Calculated properties

- wurtzite-structure GaN alloyed with Sc at 50% cation-site occupancy, Sc atoms filling entire columns along c, unstrained Ga24Sc24N48 supercell: HSE06 hybrid DFT (remark: the same calculation in r2SCAN+rVV10 missed its lab check) optical permittivity perpendicular to c 5.45, optical permittivity along c 5.57
- monoclinic HfO2, substitutional osmium on the hafnium site (Os_Hf), total magnetic moment 0 μB for q = -2 and 1 μB for q = -3: HSE06 hybrid DFT (remark: a lower electronic state was found; one charge is never the lowest (negative U); one vibration describes it poorly; from an extrapolated curve; such values missed their lab check) Huang Rhys factor (charge -3, from the geometry of charge -2) 140
- gaseous PbF2, name: lead difluoride: ωB97X-D3(BJ) zero-point energy 0.077 eV
- one H atom captured in an O vacancy in a-InGaZnO_x (In:Ga:Zn = 1:2:1), charge -1, with H bonded to Ga at 1.60 Å, Zn at 1.92 Å, In at 2.43 Å, and 2.37 Å from the nearest O: r2SCAN meta-GGA (remark: a learned potential made the glass; this method's wavenumbers just missed their lab check) highest harmonic wavenumber of H 1710 cm-1, Bader charge of H -0.45 e
- hexagonal GaN (P63mc) in which Be substitutes for 2.08% of the Ga (dopant concentration 9.2×10²⁰ cm⁻³), neutral dopants in a periodic supercell, undoped r2SCAN lattice parameters, without SOC: LAK on r2SCAN geometries (remark: not checked against measurements) number of free holes per dopant 1
- periclase (MgO), substitutional bismuth on the magnesium site (Bi_Mg), +1 charge state, 1 × 10²⁰ defects per cm³, excluding phonon scattering by free carriers: PBEsol (partly with r2SCAN force constants) + T-matrix and Boltzmann transport (remark: the same calculation in r2SCAN missed its lab check on dopants that give free carriers; the defect's scattering is probably a little low) lattice thermal conductivity at 300 K (with only the defect's force-constant change) 39.7 W/(m K)
- Ir4 cluster on Pt(111), lowest-energy isomer identified, without surface reaction: r2SCAN+rVV10 (remark: this method missed its lab check; the program warned about an electronic state) energy per atom relative to the bulk metal 1.64 eV, binding energy per atom against free atoms (positive if bound) 5.93 eV, energy to split into adsorbed clusters of 2 and 2 atoms 1.64 eV
- diamond cubic Si [Fd-3m], interstitial Co: G₀W₀@r2SCAN + r2SCAN relaxation energies (remark: a lower state may be missing; less sure for a partly filled d or f shell; a charge may not be stable; a doubtful quasiparticle; not converged with the cell's size; not checked against measurements) transition level above valence band (0/-1) 1.11 eV [experiment: Si (Fd-3m): defect level below the conduction band = 0.4 eV (for Co, acceptor, assigned to interstitial Co, site assignment unconfirmed)]
- Ir(111) slab with a p(2×2) array of O adatoms in threefold fcc positions (¼ monolayer), intact adsorbed pyridine, at a coverage of 0.98/nm²: r2SCAN on r2SCAN+rVV10 geometries (remark: at best metastable, as a reacted form is lower) work function with the adsorbate 4.18 eV
- nonpolar layered hexagonal Al0.67Sc0.33N with its layers held flat and beryllium substituting for 2.08% of the cations and oxygen for 2.08% of the anions, stress-free, Al31Sc16BeN47O SQS supercell, one configuration: DFT-LDA (remark: not checked against measurements) lattice constant a 3.400 Å, lattice constant c 4.235 Å
- amorphous SiO2 with 4.1 OH per nm², carrying the product of O-H* + MoCp2H2 → O-MoH(C5H5)2* + H2, reaction MoH(C5H5)2* + H2 → MoH2(C5H5)* + CpH, 1.45 nm² supercell, gas pressure 10 Pa: transition-state theory on rev-vdW-DF2//r2SCAN+rVV10 (remark: not checked against measurements; from a constrained structure, not a true saddle; one patch of a glass that a learned potential made; the precursor's own reaction is doubtful; the slab has a lower form; with estimated vibrations) log10 of the net rate per site in s⁻¹, ignoring competing reactions (150 °C) -18.0, log10 of the net rate per site in s⁻¹, ignoring competing reactions (250 °C) -13.9, log10 of the net rate per site in s⁻¹, ignoring competing reactions (350 °C) -11.1, log10 of the net rate per site in s⁻¹, ignoring competing reactions (450 °C) -9.1
- amorphous In-Ga-Zn-O (In:Ga:Zn = 2:2:1), nearest metal to an H on metal at interstitial H (charge -1): LAK on r2SCAN geometries (remark: such values missed their lab check; a learned potential made the glass; some sites include a lasting rearrangement of the glass; most sites probably have a lower form) size of the quadrupole coupling C_Q of ⁷¹Ga (highest of 10 sites where that is Ga) 29.2 MHz, scatter (1σ) of the size of the quadrupole coupling C_Q of ⁷¹Ga (over 10 sites where that is Ga) 5.9 MHz, size of the quadrupole coupling C_Q of ⁷¹Ga (mean over the 3 sites where it's bonded to 3 O and 1 H) 19.6 MHz, size of the quadrupole coupling C_Q of ⁷¹Ga (mean over the 6 sites where it's bonded to 4 O and 1 H) 18.3 MHz
- two-atom system of uncharged Ru and Cd in free space, b = 0 trajectory on the lowest electronic state found, as a function of relative translational energy: scalar-relativistic r2SCAN (remark: not checked against measurements) distance of closest approach (at 1000 eV) 0.700 Å, distance of closest approach (at 3000 eV) 0.502 Å
- AbA/BcB/CaC/AbA/BcB/CaC/AbA-stacked 7-layer MoS2, anion positions in capital letters, lowest atomic plane first: optB86b-vdW (remark: not checked against measurements) valence band maximum relative to the vacuum above -5.590 eV, conduction band minimum relative to the vacuum above -4.778 eV
- tetragonal (P42/nmc) ZrO2 with La on 3.12% of the cation sites, Al on 3.12% of the cation sites and compensating vacancies on 1.56% of the O sites, stress-free, one quasi-random Zr30LaAlO63 cell: r2SCAN+rVV10 (remark: not checked against measurements) shortest edge of the pseudocubic cell 5.095 Å, middle edge of the pseudocubic cell 5.100 Å, longest edge of the pseudocubic cell 5.195 Å
- gas-phase dissociation PHMe2⁺ → PMe2 + H⁺: ωB97M-V//ωB97X-D3(BJ) (remark: not checked against measurements) dissociation energy at 0 K 8.56 eV
- SiMe3(OEt) adsorbed on amorphous Al2O3 with 7.2 OH per nm², adsorbed without dissociation, 0.90/nm²: r2SCAN+rVV10 (remark: one small patch, and a learned potential made the glass; the surface is metastable, as it has a lower form) shortest bond from adsorbate O to surface Al 1.99 Å, largest change in Si-O bond length on adsorption 0.081 Å, largest change in C-O bond length on adsorption 0.044 Å
- amorphous indium-gallium oxide (1:2 In:Ga), O atom (bonded to 3 Ga; 2.92 Å from the defect) (the higher in coupling of 2 such) at an O vacancy holding two H (charge +2; as one H on metal and a hydroxyl; the missing O was bonded to 1 In and 2 Ga; nearest metals Ga at 1.8 Å, In at 2.1 Å, Ga at 2.2 Å, In at 3.3 Å and Ga at 3.6 Å): LAK on r2SCAN geometries (remark: such values missed their lab check; a learned potential made the glass; the structure isn't a minimum in HSE06) quadrupole coupling C_Q of ¹⁷O 6.13 MHz
- a-InGaZnO4, O atom (bonded to 1 In and 2 Ga at 1.83 to 2.12 Å), quenched structure 3, no defects: r2SCAN meta-GGA (remark: such values missed their lab check; a learned potential made the glass) quadrupole coupling C_Q of ¹⁷O 5.84 MHz, field-gradient asymmetry η 0.16
- amorphous Ga-Zn oxide (Ga:Zn = 2:1), 13 O atoms (those within 4 Å of the defect) at an O vacancy (charge +2; the missing O was bonded to 3 Ga; nearest metals Ga at 2.0 Å, Ga at 2.2 Å, Ga at 2.4 Å, Zn at 3.1 Å and Ga at 3.1 Å): r2SCAN meta-GGA (remark: not checked against measurements; a learned potential made the glass; without the cell's charged background, about 0.2 eV higher per unit of positive charge) mean initial-state O 1s binding-energy shift (relative to the same atoms without the defect) 0.44 eV
- AlTiAu2 [No. 225]: TASK (remark: not checked against measurements; the lattice has imaginary phonons at 295 K in one or more functionals) Fermi surface area summed over both spins 22.6 Å⁻², mean Fermi velocity 6.27 ×10⁵ m/s, density of states at the Fermi level 0.390 states/(eV atom)
- polar orthorhombic (Pca21) ZrO2 with Ce on 6.25% of the cation sites, (001) film at +1% biaxial strain, one quasi-random Zr30Ce2O64 cell, uniform polarization reversal through the tetragonal structure: r2SCAN meta-GGA (remark: not checked against measurements) switching barrier 33.6 meV per formula unit, energy of the reversed state relative to the start, with the dopants left in place 2.6 meV per formula unit, spontaneous polarization (half the charge switched along c) 44.7 μC/cm²
- NbLiO3 [No. 161], structure type LiNbO3, tensile axis ∥ [10-11], other σij = 0: r2SCAN meta-GGA (remark: past the first instability in r2SCAN) stiffness of the softest long-wavelength acoustic wave (at 9.4% tensile strain) -7.9 GPa
- organosilicate glass (SiCOH) with one methyl group to three Si (modelled as Si30C10O55H30), one H2 molecule, at one cell's lowest site, centred 2.77 Å from the nearest atom of the undisturbed glass, closest contact H to H 2.82 Å, at rest: r2SCAN+rVV10 (remark: the glass is a bond-switching model) harmonic wavenumber of the guest with the glass held still (highest mode) 4360 cm-1, harmonic wavenumber of the guest with the glass held still (2nd highest mode) 230 cm-1, harmonic wavenumber of the guest with the glass held still (3rd highest mode) 200 cm-1, harmonic wavenumber of the guest with the glass held still (4th highest mode) 120 cm-1, harmonic wavenumber of the guest with the glass held still (5th highest mode) 120 cm-1
- amorphous In-Ga-Zn-O (In:Ga:Zn = 2:1:1), Zn atom (bonded to 5 O; 2.59 Å from the defect) at interstitial H (charge -1; as a hydroxyl; nearest metals Ga at 2.4 Å, Zn at 2.6 Å, Ga at 2.6 Å, Ga at 2.6 Å and In at 2.9 Å): LAK on r2SCAN geometries (remark: such values missed their lab check; a learned potential made the glass; the structure isn't a minimum in HSE06; metals trap two of the electrons, and in HSE06 such forms are almost never as stable as charge +1; includes a lasting rearrangement of the glass) quadrupole coupling C_Q of ⁶⁷Zn -25.9 MHz
- hydrolytic cleavage in water of the germanium–hydrogen bond of germanium modeled as a Ge(GeH3)2F–H cluster, pure water, 3 explicit water molecules added, via the associative pathway: ωB97M-V/SMD//B3LYP-D4 (remark: this method missed its lab check; no saddle was found, so a constrained structure stands in for it) Gibbs energy of the first transition state relative to the separated reactants (Ge-O forms, 25 °C) 23.5 kJ/mol
- bare Cu(111) slab, inhibitor layer of methanesulfonic acid (bound by MeSO3H → CH3SO3* + ½ H2), 1.48 nm² slab cell, inhibitor loading 0.7 molecules/nm²: r2SCAN+rVV10 fraction of the surface covered by the molecules' van der Waals spheres 0.14, diameter of the widest opening 9.7 Å, mean height of the molecules' top atoms above the surface 4.7 Å
- HfCl4 adsorbed on fluorinated anatase TiO2(101), with 5.2 terminal F and 5.2 bridging F per nm², coverage 0.86 per nm², intact: r2SCAN+rVV10 deformation energy of the surface 0.12 eV, deformation energy of the adsorbate 0.21 eV, interaction energy of the deformed adsorbate and surface -0.88 eV, nonlocal dispersion term of the adsorption energy -0.36 eV, zero-point energy change on adsorption 0.02 eV, highest harmonic wavenumber of the adsorbate 388 cm-1
- anatase TiO2 with 1 Mg for Ti and 2 Ta for Ti in 16 formula units, lowest arrangement found, stress-free, space group P-4m2, the ideal anatase cell's axes a ≤ b: DFT (PBEsol) (remark: the same calculation in PBEsol on the r2SCAN+rVV10 structure missed its lab check) optical permittivity along a 6.38, optical permittivity along b 6.38, optical permittivity along c 5.78
- cubic GaAs, substitutional erbium on the gallium site (Er_Ga), 1e20 neutral defects per cm³ at 300 K, in the relaxation time approximation: HSE06 (partly with r2SCAN force constants) + T-matrix and Boltzmann transport (remark: the same calculation in r2SCAN missed its lab check; from a small supercell, whose images affect the defect strongly) phonon frequency (below which 50% of the heat is carried) 2.2 THz, phonon mean free path (below which 50% of the heat is carried) 89 nm
- V2N [No. 162], substitutional aluminum on the nitrogen site (Al_N), energetically preferred site among the inequivalent ones: r2SCAN meta-GGA Bader charge of Al 0.47 e, magnetic moment of Al 0.0 μB, relaxation volume 12.9 Å³, shortest Al-V distance 2.24 Å
- gaseous HfCpCl, name: chloro(cyclopentadienyl)hafnium: ωB97X-D3(BJ) (remark: a ground state's spin is unsure) zero-point energy 2.310 eV